Relaxed structures from a DFT study of these cases:
- bis(ethylcyclopentadienyl)ruthenium adsorbed on a full inhibitor layer of butyl(dimethylamino)dimethylsilane (bound by SiMe2(nBu)(NMe2) → SiC8H20N* + ½ H2; 1.3 per nm²) on bare Cu(111)
- the reaction Ru(EtCp)2 → C14H17Ru* + H* (by C-H scission; Ru(EtCp)2 = bis(ethylcyclopentadienyl)ruthenium) at a full inhibitor layer of butyl(dimethylamino)dimethylsilane (bound by SiMe2(nBu)(NMe2) → SiC8H20N* + ½ H2; 1.3 per nm²) on bare Cu(111)
- the reaction [C8H20NSi]* + Ru(EtCp)2 → EtCp* + [C8H20NSi]Ru(EtCp)* (Ru(EtCp)2 = bis(ethylcyclopentadienyl)ruthenium) at a full inhibitor layer of butyl(dimethylamino)dimethylsilane (bound by SiMe2(nBu)(NMe2) → SiC8H20N* + ½ H2; 1.3 per nm²) on bare Cu(111)
- bis(ethylcyclopentadienyl)ruthenium adsorbed on a full inhibitor layer of butyl(dimethylamino)dimethylsilane (bound by SiMe2(nBu)(NMe2) → SiC8H20N* + ½ H2; 1.3 per nm²), less one molecule per cell, on bare Cu(111)
- the reaction Ru(EtCp)2 → C14H17Ru* + H* (by C-H scission; Ru(EtCp)2 = bis(ethylcyclopentadienyl)ruthenium) at a full inhibitor layer of butyl(dimethylamino)dimethylsilane (bound by SiMe2(nBu)(NMe2) → SiC8H20N* + ½ H2; 1.3 per nm²), less one molecule per cell, on bare Cu(111)
- the reaction [C8H20NSi]* + Ru(EtCp)2 → EtCp* + [C8H20NSi]Ru(EtCp)* (Ru(EtCp)2 = bis(ethylcyclopentadienyl)ruthenium) at a full inhibitor layer of butyl(dimethylamino)dimethylsilane (bound by SiMe2(nBu)(NMe2) → SiC8H20N* + ½ H2; 1.3 per nm²), less one molecule per cell, on bare Cu(111)

They can include metastable forms and reference structures, such as a clean host or a free molecule. Learned potentials proposed many of the starting structures, and made any amorphous part.

A slab (C8Cu108H20NSi), relaxed in r2SCAN+rVV10 with the first 54 atoms held:
138
Lattice="13.0813 0 0 -6.5407 11.3288 0 0 0 25" pbc="T T F"
Cu 2.907 0 6
Cu 7.267 0 6
Cu 11.628 0 6
Cu 0.727 1.259 6
Cu 5.087 1.259 6
Cu 9.448 1.259 6
Cu -1.454 2.518 6
Cu 2.907 2.518 6
Cu 7.267 2.518 6
Cu 0.727 3.776 6
Cu 5.087 3.776 6
Cu 9.448 3.776 6
Cu -1.454 5.035 6
Cu 2.907 5.035 6
Cu 7.267 5.035 6
Cu -3.634 6.294 6
Cu 0.727 6.294 6
Cu 5.087 6.294 6
Cu -1.454 7.553 6
Cu 2.907 7.553 6
Cu 7.267 7.553 6
Cu -3.634 8.811 6
Cu 0.727 8.811 6
Cu 5.087 8.811 6
Cu -5.814 10.07 6
Cu -1.453 10.07 6
Cu 2.907 10.07 6
Cu 1.454 0 8.056
Cu 5.814 0 8.056
Cu 10.174 0 8.056
Cu -0.727 1.259 8.056
Cu 3.634 1.259 8.056
Cu 7.994 1.259 8.056
Cu 1.454 2.518 8.056
Cu 5.814 2.518 8.056
Cu 10.174 2.518 8.056
Cu -0.727 3.776 8.056
Cu 3.634 3.776 8.056
Cu 7.994 3.776 8.056
Cu -2.907 5.035 8.056
Cu 1.454 5.035 8.056
Cu 5.814 5.035 8.056
Cu -0.727 6.294 8.056
Cu 3.634 6.294 8.056
Cu 7.994 6.294 8.056
Cu -2.907 7.553 8.056
Cu 1.454 7.553 8.056
Cu 5.814 7.553 8.056
Cu -5.087 8.811 8.056
Cu -0.727 8.811 8.056
Cu 3.634 8.811 8.056
Cu -2.907 10.07 8.056
Cu 1.454 10.07 8.056
Cu 5.814 10.07 8.056
Cu 2.176 1.247 10.092
Cu 6.532 1.243 10.096
Cu 10.888 1.242 10.089
Cu -0.004 2.51 10.095
Cu 4.354 2.507 10.097
Cu 8.713 2.505 10.088
Cu -2.177 3.78 10.118
Cu 2.166 3.767 10.106
Cu 6.537 3.763 10.092
Cu -0.012 5.024 10.097
Cu 4.355 5.021 10.093
Cu 8.728 5.044 10.141
Cu -2.2 6.265 10.15
Cu 2.156 6.275 10.122
Cu 6.532 6.281 10.093
Cu -0.002 7.528 10.096
Cu 4.35 7.536 10.095
Cu 8.729 7.516 10.139
Cu -2.191 8.801 10.081
Cu 2.175 8.795 10.094
Cu 6.536 8.796 10.091
Cu -4.373 10.062 10.087
Cu -0.007 10.055 10.089
Cu 4.352 10.051 10.097
Cu -2.189 11.321 10.094
Cu 2.169 11.309 10.094
Cu 6.531 11.315 10.092
Cu 0.727 1.23 12.125
Cu 5.075 1.246 12.138
Cu 9.428 1.224 12.121
Cu 2.901 2.499 12.138
Cu 7.25 2.496 12.129
Cu 11.621 2.458 12.103
Cu 0.731 3.74 12.142
Cu 9.429 3.735 12.109
Cu 5.078 3.756 12.138
Cu 2.912 5.014 12.134
Cu 7.24 5.013 12.121
Cu 5.073 6.275 12.135
Cu 2.894 7.533 12.143
Cu 7.239 7.54 12.119
Cu -1.451 7.595 12.075
Cu -3.651 8.828 12.103
Cu 0.729 8.809 12.131
Cu 5.071 8.786 12.136
Cu 2.898 10.047 12.136
Cu 7.255 10.05 12.131
Cu -1.457 10.076 12.123
Cu -3.643 11.321 12.135
Cu 0.713 11.312 12.134
Cu 5.082 11.294 12.125
Cu -1.424 4.998 12.21
Cu 0.707 6.277 12.189
Cu -3.627 6.285 12.357
C -0.619 5.236 14.046
H 9.454 3.34 14.349
H -0.056 6.148 14.307
H 0.005 4.398 14.393
H 11.715 2.28 14.51
N -3.383 6.394 14.542
H -3.647 8.498 14.483
H -1.958 7.975 14.588
H 9.654 0.889 14.67
H 5.379 11.116 14.739
H 7.981 5.175 14.804
H 7.667 6.914 14.785
C -2.974 7.759 14.935
Si -2.146 5.196 15.113
C 8.365 6.143 15.128
C 10.097 3.526 15.227
C 11.051 2.344 15.391
C 10.323 1.014 15.536
C 4.725 11.154 15.619
H 4.18 10.208 15.656
H -3.011 7.887 16.024
H 9.408 3.562 16.082
H 8.396 6.172 16.226
H -1.365 2.497 16.25
H 9.67 1.049 16.416
H 5.367 11.215 16.502
C -1.664 5.674 16.865
H -1.069 6.588 16.904
H -1.054 4.872 17.29
H -2.532 5.803 17.518

A slab (C22Cu108H38NRuSi), relaxed in r2SCAN+rVV10 with the first 54 atoms held:
171
Lattice="13.0813 0 0 -6.5407 11.3288 0 0 0 27.5" pbc="T T F"
Cu 2.907 0 6
Cu 7.267 0 6
Cu 11.628 0 6
Cu 0.727 1.259 6
Cu 5.087 1.259 6
Cu 9.448 1.259 6
Cu -1.454 2.518 6
Cu 2.907 2.518 6
Cu 7.267 2.518 6
Cu 0.727 3.776 6
Cu 5.087 3.776 6
Cu 9.448 3.776 6
Cu -1.454 5.035 6
Cu 2.907 5.035 6
Cu 7.267 5.035 6
Cu -3.634 6.294 6
Cu 0.727 6.294 6
Cu 5.087 6.294 6
Cu -1.454 7.553 6
Cu 2.907 7.553 6
Cu 7.267 7.553 6
Cu -3.634 8.811 6
Cu 0.727 8.811 6
Cu 5.087 8.811 6
Cu -5.814 10.07 6
Cu -1.453 10.07 6
Cu 2.907 10.07 6
Cu 1.454 0 8.055
Cu 5.814 0 8.055
Cu 10.174 0 8.055
Cu -0.727 1.259 8.055
Cu 3.634 1.259 8.055
Cu 7.994 1.259 8.055
Cu 1.454 2.518 8.055
Cu 5.814 2.518 8.055
Cu 10.174 2.518 8.055
Cu -0.727 3.776 8.055
Cu 3.634 3.776 8.055
Cu 7.994 3.776 8.055
Cu -2.907 5.035 8.055
Cu 1.454 5.035 8.055
Cu 5.814 5.035 8.055
Cu -0.727 6.294 8.055
Cu 3.634 6.294 8.055
Cu 7.994 6.294 8.055
Cu -2.907 7.553 8.055
Cu 1.454 7.553 8.055
Cu 5.814 7.553 8.055
Cu -5.087 8.811 8.055
Cu -0.727 8.811 8.055
Cu 3.634 8.811 8.055
Cu -2.907 10.07 8.055
Cu 1.454 10.07 8.055
Cu 5.814 10.07 8.055
Cu 2.173 1.247 10.096
Cu 6.53 1.245 10.097
Cu 10.886 1.249 10.089
Cu -0.01 2.506 10.088
Cu 4.352 2.506 10.096
Cu 8.712 2.507 10.087
Cu -2.173 3.795 10.127
Cu 2.173 3.766 10.09
Cu 6.535 3.761 10.088
Cu -0.015 5.027 10.097
Cu 4.354 5.022 10.091
Cu 8.724 5.045 10.137
Cu -2.21 6.284 10.143
Cu 2.156 6.28 10.119
Cu 6.53 6.282 10.088
Cu -0.008 7.538 10.091
Cu 4.355 7.541 10.09
Cu 8.726 7.52 10.141
Cu -2.179 8.788 10.115
Cu 2.178 8.8 10.091
Cu 6.536 8.804 10.087
Cu -4.37 10.06 10.089
Cu -0.012 10.064 10.092
Cu 4.351 10.061 10.095
Cu -2.193 11.321 10.09
Cu 2.168 11.318 10.099
Cu 6.529 11.321 10.095
Cu 0.717 1.231 12.131
Cu 5.076 1.242 12.134
Cu 9.433 1.238 12.136
Cu 2.901 2.493 12.136
Cu 7.252 2.498 12.131
Cu 11.62 2.497 12.109
Cu 0.737 3.725 12.107
Cu 9.431 3.734 12.106
Cu 5.068 3.752 12.132
Cu 2.903 5.006 12.128
Cu 7.212 5.005 12.111
Cu 5.064 6.275 12.131
Cu 2.904 7.542 12.128
Cu 7.217 7.547 12.107
Cu -1.452 7.566 12.147
Cu -3.652 8.818 12.114
Cu 0.743 8.833 12.101
Cu 5.068 8.805 12.126
Cu -1.462 10.074 12.129
Cu 2.904 10.063 12.143
Cu 7.251 10.057 12.13
Cu -3.646 11.317 12.139
Cu 0.716 11.323 12.146
Cu 5.075 11.319 12.132
Cu -1.448 5.046 12.218
Cu 0.734 6.267 12.159
Cu 9.375 6.261 12.362
C -0.864 6.27 13.844
H -0.962 7.366 14.042
H 0.14 6.056 14.248
H 10.553 3.242 14.478
H -0.016 3.505 14.621
N 9.381 6.204 14.583
H 2.356 6.459 14.554
H 5.731 7.628 14.644
H 8.21 7.969 14.605
H 8.395 4.331 14.744
H 7.326 5.738 14.747
H -3.13 8.248 14.731
H 12.043 1.255 14.774
H 1.461 1.459 14.927
H 4.82 10.139 14.931
H 2.962 4.161 14.985
C -3.944 7.589 15.044
H 1.384 8.94 14.965
C 8.289 5.356 15.101
Si -2.071 5.615 15.101
C -2.053 3.758 15.326
C -0.624 3.226 15.499
C 2.147 6.904 15.52
H 4.443 4.927 15.559
C 5.543 8.125 15.588
C -0.564 1.711 15.655
C 1.639 8.224 15.736
C 5.056 9.459 15.739
C 0.856 1.186 15.799
H 0.872 0.097 15.883
C 3.61 4.285 15.858
H 4.003 3.299 16.11
H -4.04 7.635 16.137
H 10.43 3.504 16.21
H 8.273 5.356 16.201
H -0.143 3.702 16.362
H 11.909 1.413 16.516
Ru 3.626 8.059 16.611
H 1.345 1.603 16.685
H -1.568 7.461 16.715
C 2.372 6.283 16.792
C -1.657 6.375 16.763
C 5.723 7.571 16.894
C 2.851 4.885 17.034
H -0.688 5.996 17.098
H 6.083 6.577 17.122
C 1.548 8.43 17.147
C 4.928 9.722 17.137
H 1.985 4.249 17.263
H -2.397 6.124 17.53
H 1.2 9.327 17.636
H 4.578 10.641 17.583
C 2 7.237 17.795
H 3.475 4.877 17.933
C 5.334 8.554 17.862
H 2.05 7.074 18.862
C 5.443 8.424 19.347
H 7.604 8.216 19.416
H 5.24 7.388 19.634
H 7.041 9.877 19.585
H 4.671 9.038 19.819
C 6.825 8.842 19.855
H 6.889 8.752 20.941

A slab (C22Cu108H38NRuSi), relaxed in r2SCAN+rVV10 with the first 54 atoms held:
171
Lattice="13.0813 0 0 -6.5407 11.3288 0 0 0 27.5" pbc="T T F"
Cu 2.907 0 6
Cu 7.267 0 6
Cu 11.628 0 6
Cu 0.727 1.259 6
Cu 5.087 1.259 6
Cu 9.448 1.259 6
Cu -1.454 2.518 6
Cu 2.907 2.518 6
Cu 7.267 2.518 6
Cu 0.727 3.776 6
Cu 5.087 3.776 6
Cu 9.448 3.776 6
Cu -1.454 5.035 6
Cu 2.907 5.035 6
Cu 7.267 5.035 6
Cu -3.634 6.294 6
Cu 0.727 6.294 6
Cu 5.087 6.294 6
Cu -1.454 7.553 6
Cu 2.907 7.553 6
Cu 7.267 7.553 6
Cu -3.634 8.811 6
Cu 0.727 8.811 6
Cu 5.087 8.811 6
Cu -5.814 10.07 6
Cu -1.453 10.07 6
Cu 2.907 10.07 6
Cu 1.454 0 8.055
Cu 5.814 0 8.055
Cu 10.174 0 8.055
Cu -0.727 1.259 8.055
Cu 3.634 1.259 8.055
Cu 7.994 1.259 8.055
Cu 1.454 2.518 8.055
Cu 5.814 2.518 8.055
Cu 10.174 2.518 8.055
Cu -0.727 3.776 8.055
Cu 3.634 3.776 8.055
Cu 7.994 3.776 8.055
Cu -2.907 5.035 8.055
Cu 1.454 5.035 8.055
Cu 5.814 5.035 8.055
Cu -0.727 6.294 8.055
Cu 3.634 6.294 8.055
Cu 7.994 6.294 8.055
Cu -2.907 7.553 8.055
Cu 1.454 7.553 8.055
Cu 5.814 7.553 8.055
Cu -5.087 8.811 8.055
Cu -0.727 8.811 8.055
Cu 3.634 8.811 8.055
Cu -2.907 10.07 8.055
Cu 1.454 10.07 8.055
Cu 5.814 10.07 8.055
Cu 2.174 1.245 10.097
Cu 6.531 1.244 10.098
Cu 10.887 1.248 10.09
Cu -0.008 2.504 10.089
Cu 4.354 2.505 10.098
Cu 8.714 2.505 10.087
Cu -2.171 3.793 10.128
Cu 2.174 3.764 10.09
Cu 6.536 3.76 10.089
Cu -0.014 5.025 10.098
Cu 4.357 5.021 10.092
Cu 8.726 5.043 10.137
Cu -2.208 6.282 10.143
Cu 2.157 6.28 10.118
Cu 6.532 6.281 10.088
Cu -0.007 7.537 10.091
Cu 4.356 7.54 10.091
Cu 8.727 7.519 10.141
Cu -2.178 8.787 10.116
Cu 2.179 8.8 10.091
Cu 6.537 8.803 10.087
Cu -4.369 10.058 10.089
Cu -0.01 10.062 10.091
Cu 4.352 10.059 10.096
Cu -2.191 11.32 10.092
Cu 2.17 11.316 10.099
Cu 6.531 11.32 10.095
Cu 0.719 1.228 12.134
Cu 5.077 1.24 12.141
Cu 9.435 1.234 12.137
Cu 2.904 2.491 12.138
Cu 7.255 2.495 12.132
Cu 11.622 2.494 12.11
Cu 0.739 3.721 12.108
Cu 5.07 3.75 12.138
Cu 9.433 3.732 12.106
Cu 2.905 5.004 12.125
Cu 7.215 5.002 12.111
Cu 5.067 6.274 12.132
Cu 2.905 7.54 12.129
Cu 7.221 7.544 12.108
Cu -1.451 7.565 12.148
Cu -3.65 8.815 12.115
Cu 0.744 8.831 12.101
Cu 5.07 8.801 12.128
Cu -1.46 10.072 12.131
Cu 2.905 10.06 12.145
Cu 7.253 10.053 12.128
Cu -3.643 11.314 12.139
Cu 0.717 11.32 12.147
Cu 5.077 11.315 12.132
Cu -1.445 5.043 12.219
Cu 0.734 6.265 12.161
Cu 9.378 6.258 12.361
C -0.857 6.259 13.849
H -0.959 7.355 14.045
H 0.148 6.047 14.252
H 10.552 3.233 14.473
H -0.016 3.482 14.625
N 9.389 6.194 14.586
H 2.455 6.359 14.555
H 5.724 7.698 14.637
H 8.217 7.959 14.613
H 8.404 4.321 14.746
H 7.334 5.728 14.738
H -3.123 8.238 14.74
H 12.018 1.239 14.765
H 1.44 1.431 14.905
H 3.121 4.099 14.945
H 1.396 8.799 14.985
H 4.696 10.155 15.006
C 8.295 5.347 15.1
Si -2.065 5.601 15.104
C -3.937 7.578 15.052
C -2.053 3.743 15.324
C -0.628 3.202 15.499
C 2.221 6.783 15.524
C -0.579 1.686 15.646
H 4.583 4.862 15.568
C 5.534 8.164 15.596
H 0.845 0.058 15.843
C 0.837 1.149 15.776
C 3.752 4.202 15.834
C 1.665 8.082 15.751
C 4.985 9.469 15.79
H 4.153 3.212 16.059
H -4.034 7.621 16.144
H 10.426 3.488 16.206
H 8.27 5.349 16.2
H -0.146 3.671 16.365
H 11.899 1.384 16.51
Ru 3.644 7.98 16.64
H 1.335 1.548 16.665
H -1.564 7.437 16.734
C 2.457 6.153 16.79
C -1.656 6.35 16.773
C 5.763 7.582 16.884
C 2.967 4.763 17.013
H -0.69 5.965 17.11
H 6.165 6.597 17.068
H 2.113 4.103 17.219
C 1.554 8.267 17.164
C 4.871 9.686 17.198
H -2.401 6.095 17.533
H 1.173 9.147 17.66
H 4.48 10.574 17.675
C 2.041 7.082 17.802
H 3.582 4.751 17.918
C 5.352 8.523 17.886
H 2.083 6.909 18.868
C 5.48 8.376 19.37
H 6.249 6.345 19.46
H 4.491 6.461 19.541
H 6.43 8.826 19.685
H 4.692 8.965 19.847
C 5.421 6.935 19.859
H 5.479 6.889 20.948

A slab (C8Cu108H20NSi), relaxed in r2SCAN+rVV10 with the first 54 atoms held:
138
Lattice="13.0813 0 0 -6.5407 11.3288 0 0 0 25" pbc="T T F"
Cu 2.907 0 6
Cu 7.267 0 6
Cu 11.628 0 6
Cu 0.727 1.259 6
Cu 5.087 1.259 6
Cu 9.448 1.259 6
Cu -1.454 2.518 6
Cu 2.907 2.518 6
Cu 7.267 2.518 6
Cu 0.727 3.776 6
Cu 5.087 3.776 6
Cu 9.448 3.776 6
Cu -1.454 5.035 6
Cu 2.907 5.035 6
Cu 7.267 5.035 6
Cu -3.634 6.294 6
Cu 0.727 6.294 6
Cu 5.087 6.294 6
Cu -1.454 7.553 6
Cu 2.907 7.553 6
Cu 7.267 7.553 6
Cu -3.634 8.811 6
Cu 0.727 8.811 6
Cu 5.087 8.811 6
Cu -5.814 10.07 6
Cu -1.453 10.07 6
Cu 2.907 10.07 6
Cu 1.454 0 8.056
Cu 5.814 0 8.056
Cu 10.174 0 8.056
Cu -0.727 1.259 8.056
Cu 3.634 1.259 8.056
Cu 7.994 1.259 8.056
Cu 1.454 2.518 8.056
Cu 5.814 2.518 8.056
Cu 10.174 2.518 8.056
Cu -0.727 3.776 8.056
Cu 3.634 3.776 8.056
Cu 7.994 3.776 8.056
Cu -2.907 5.035 8.056
Cu 1.454 5.035 8.056
Cu 5.814 5.035 8.056
Cu -0.727 6.294 8.056
Cu 3.634 6.294 8.056
Cu 7.994 6.294 8.056
Cu -2.907 7.553 8.056
Cu 1.454 7.553 8.056
Cu 5.814 7.553 8.056
Cu -5.087 8.811 8.056
Cu -0.727 8.811 8.056
Cu 3.634 8.811 8.056
Cu -2.907 10.07 8.056
Cu 1.454 10.07 8.056
Cu 5.814 10.07 8.056
Cu 2.176 1.244 10.096
Cu 6.532 1.24 10.096
Cu 10.89 1.243 10.09
Cu -0.005 2.504 10.087
Cu 4.355 2.502 10.096
Cu 8.715 2.502 10.084
Cu -2.168 3.793 10.126
Cu 2.178 3.765 10.093
Cu 6.535 3.757 10.087
Cu -0.011 5.026 10.103
Cu 4.356 5.021 10.095
Cu 8.725 5.04 10.131
Cu -2.207 6.279 10.144
Cu 2.158 6.277 10.124
Cu 6.529 6.28 10.09
Cu -0.005 7.533 10.096
Cu 4.355 7.539 10.094
Cu 8.723 7.516 10.139
Cu -2.177 8.782 10.114
Cu 2.18 8.795 10.091
Cu 6.534 8.8 10.088
Cu -4.369 10.055 10.087
Cu -0.007 10.056 10.091
Cu 4.355 10.053 10.099
Cu -2.189 11.317 10.091
Cu 2.173 11.311 10.097
Cu 6.532 11.317 10.095
Cu 0.722 1.224 12.128
Cu 5.079 1.238 12.138
Cu 9.436 1.231 12.13
Cu 2.907 2.49 12.138
Cu 7.255 2.492 12.126
Cu 11.624 2.492 12.104
Cu 0.742 3.719 12.107
Cu 5.067 3.748 12.136
Cu 9.435 3.73 12.098
Cu 2.905 5.006 12.143
Cu 7.214 4.999 12.102
Cu 5.065 6.276 12.139
Cu 2.9 7.534 12.138
Cu 7.216 7.545 12.113
Cu -3.647 8.813 12.11
Cu 0.747 8.827 12.106
Cu 5.07 8.794 12.146
Cu 7.253 10.048 12.127
Cu -1.459 10.067 12.127
Cu 2.906 10.054 12.139
Cu -3.642 11.31 12.134
Cu 0.718 11.317 12.141
Cu 5.078 11.309 12.135
Cu -1.439 5.044 12.223
Cu 0.739 6.264 12.182
Cu -1.448 7.561 12.151
Cu 9.379 6.257 12.343
C -0.869 6.243 13.88
H -0.977 7.338 14.071
H 0.135 6.026 14.284
H 10.442 3.227 14.441
H -0.123 3.391 14.585
N 9.355 6.191 14.562
H 8.169 7.938 14.605
H 11.84 1.174 14.718
H 8.351 4.326 14.707
H 7.294 5.744 14.684
H -3.174 8.242 14.696
H 1.268 1.326 14.821
C -3.972 7.572 15.029
C 8.246 5.352 15.06
Si -2.113 5.574 15.099
C 10.936 3.713 15.296
C -0.739 3.124 15.459
C -0.733 1.606 15.593
C 0.674 1.04 15.697
H -5.869 11.278 15.748
H -4.044 7.618 16.122
H 10.328 3.467 16.176
H 8.204 5.353 16.159
H -0.236 3.567 16.327
H 11.751 1.313 16.465
H 1.191 1.423 16.581
C -1.751 6.29 16.795
H -1.634 7.375 16.785
H -0.818 5.866 17.176
H -2.538 6.038 17.512
